Within RPBE on rescaled r2SCAN geometries, a free-standing 1.12 nm thick (111) film of RuAl (Pm-3m) (13 atomic layers, both faces Al-terminated, with 6.5 Cl atoms/nm² adsorbed in an ordered layer on the top face) (remark: not checked against measurements) is found to have an energy of adsorption per chlorine atom from 1/2 Cl2, negative when bound, neglecting zero-point vibrations of -2.17 eV.

Within PBEsol on rescaled r2SCAN geometries, a free-standing (111) nanofilm (thickness 1.11 nm) of cubic Ir (Fm-3m, No. 225) (5 atomic layers thick, top surface covered by an ordered chlorine overlayer at 7.8 atoms nm⁻²) (remark: not checked against measurements; the adsorbed atoms are so close that they probably repel and overlap) is found to have an energy of adsorption per chlorine atom from 1/2 Cl2, negative when bound, neglecting zero-point vibrations of -1.23 eV.

A free-standing (001) nanofilm (thickness 0.78 nm) of tetragonal MoSi2 (I4/mmm, No. 139) (6 atomic layers, Si termination top and bottom, bulk-truncated d_12(Si–Mo) = 1.29 Å, ordered Cl adatoms (9.7 nm⁻²) on the top face only) was studied in RPBE on rescaled r2SCAN geometries (remark: not checked against measurements; the adsorbed atoms are so close that they probably repel and overlap), where its energy of adsorption per chlorine atom from 1/2 Cl2, negative when bound, neglecting zero-point vibrations equals -1.74 eV.

A free-standing 1.21 nm thick (110) film of NiAl (Pm-3m) (6 atomic layers, with 8.6 Cl atoms/nm² adsorbed in an ordered layer on the top face) was studied in PBEsol on rescaled r2SCAN geometries (remark: not checked against measurements; the adsorbed atoms are so close that they probably repel and overlap), where its energy of adsorption per chlorine atom from 1/2 Cl2, negative when bound, neglecting zero-point vibrations equals -1.73 eV.

Within RPBE on rescaled r2SCAN geometries, a free-standing (111) nanofilm (thickness 0.69 nm) of cubic Al (Fm-3m, No. 225) (3 atomic layers thick, top surface covered by an ordered chlorine overlayer at 7.3 atoms nm⁻²) (remark: not checked against measurements; partly reconstructed from the ideal cut; the adsorbed atoms are so close that they probably repel and overlap) is found to have an energy of adsorption per chlorine atom from 1/2 Cl2, negative when bound, neglecting zero-point vibrations of -1.34 eV.

A free-standing 0.66 nm thick (111) film of Rh (Fm-3m) (3 atomic layers, with 8 Cl atoms/nm² adsorbed in an ordered layer on the top face) was studied in RPBE on rescaled r2SCAN geometries (remark: not checked against measurements; the adsorbed atoms are so close that they probably repel and overlap), where its energy of adsorption per chlorine atom from 1/2 Cl2, negative when bound, neglecting zero-point vibrations equals -0.89 eV.

A free-standing (111) nanofilm (thickness 0.62 nm) of cubic NiSi2 (Fm-3m, No. 225) (6 atomic layers, Si termination top and bottom, bulk-truncated d_12(Si–Ni) = 0.78 Å, ordered Cl adatoms (8 nm⁻²) on the top face only) was studied in PBEsol on rescaled r2SCAN geometries (remark: not checked against measurements), where its energy of adsorption per chlorine atom from 1/2 Cl2, negative when bound, neglecting zero-point vibrations equals -1.88 eV.

Within PBEsol on rescaled r2SCAN geometries, a free-standing (110) nanofilm (thickness 0.63 nm) of cubic AlRh (Pm-3m, No. 221) (3 atomic layers thick, top surface covered by an ordered chlorine overlayer at 8 atoms nm⁻²) (remark: not checked against measurements; the adsorbed atoms are so close that they probably repel and overlap) is found to have an energy of adsorption per chlorine atom from 1/2 Cl2, negative when bound, neglecting zero-point vibrations of -1.79 eV.

Within RPBE on rescaled r2SCAN geometries, a free-standing (001) nanofilm (thickness 0.59 nm) of tetragonal AsNb (I41md, No. 109) (asymmetric slab of 4 atomic layers, ordered Cl adlayer (8.3 atoms/nm²) on the Nb-terminated top surface) (remark: not checked against measurements) is found to have an energy of adsorption per chlorine atom from 1/2 Cl2, negative when bound, neglecting zero-point vibrations of -2.87 eV.

A free-standing (110) nanofilm (thickness 1.2 nm) of cubic AlCo (Pm-3m, No. 221) (6 atomic layers thick, top surface covered by an ordered chlorine overlayer at 8.9 atoms nm⁻²) was studied in GGA-PBEsol (remark: not checked against measurements; the adsorbed atoms are so close that they probably repel and overlap), where its energy of adsorption per chlorine atom from 1/2 Cl2, negative when bound, neglecting zero-point vibrations equals -1.83 eV.

Within r²SCAN, a free-standing 1.12 nm thick (110) film of Mo (Im-3m) (5 atomic layers, with 7.1 Cl atoms/nm² adsorbed in an ordered layer on the top face) (remark: not checked against measurements; the adsorbed atoms are so close that they probably repel and overlap) is found to have an energy of adsorption per chlorine atom from 1/2 Cl2, negative when bound, neglecting zero-point vibrations of -2.86 eV.

A free-standing (10-10) nanofilm (thickness 1.12 nm) of hexagonal MoP (P-6m2, No. 187) (asymmetric slab of 8 atomic layers, ordered Cl adlayer (9.7 atoms/nm²) on the P-terminated top surface) was studied in PBEsol on rescaled r2SCAN geometries (remark: not checked against measurements; the adsorbed atoms are so close that they probably repel and overlap), where its energy of adsorption per chlorine atom from 1/2 Cl2, negative when bound, neglecting zero-point vibrations equals -1.20 eV.